Simulation summary

harmonic transition-state theory on optB88-vdW//rev-vdW-DF2 gives H₂* → 2 H* on SiCl-precovered Mo(321) (5.4 SiCl/nm²) (simulation cell of 1.11 nm² in the surface plane) (remark: the same calculation in rev-vdW-DF2 missed its lab check on clean surfaces' barriers; the layer is metastable) a log10 of the reaction probability per collision from the gas (300 °C, if the layer doesn't block it) of -0.4.